DFT results

* Ni₂GeSi [P2₁/m]: SevenNet-0 (machine-learned potential) energy of formation -0.40 eV/atom